Calculated properties

MACE-MPA-0 (machine-learned potential) run on Fe10Si (space group C2/m), (100) surface, 9.9 Å film finished: surface energy per unit area = 2.77 J/m2
HSE12s run on indium gallium telluride (In₄GaTe₅) (space group Immm), (010) slab, film 9.2 angstroms in thickness (remark: doubtful: it includes the strain energy of another functional's geometry) finished: surface energy per unit area = 0.19 J/m2
LDA run on platinum selenide (PtSe) (space group P4₂/m), (101) slab, film 9.6 angstroms in thickness (remark: doubtful: it includes the strain energy of another functional's geometry) finished: surface energy per unit area = 1.06 J/m2
HSE06 run on IrNiSn4 (space group P4/mmm), (101) surface, 7.2 Å film (remark: doubtful: it includes the strain energy of another functional's geometry) finished: surface energy per unit area = 0.77 J/m2
PBEsol run on InGa₄AsSb₄ (space group Imm2), (100) slab, film 8.7 angstroms in thickness finished: surface energy per unit area = 0.54 J/m2
r2SCAN run on strontium ruthenium phosphide (SrRuP) (space group P4/nmm), (100) slab, film 8.0 angstroms in thickness finished: surface energy per unit area = 1.21 J/m2
SevenNet-0 (machine-learned potential) run on Ta5Mo (space group Cmmm), (010) surface, 13.8 Å film finished: surface energy per unit area = 2.67 J/m2
HSE06 run on barium magnesium gold silicide (BaMg₂AuSi) (space group I4mm), (100) slab, film 6.8 angstroms in thickness (remark: doubtful: it includes the strain energy of another functional's geometry) finished: surface energy per unit area = 0.91 J/m2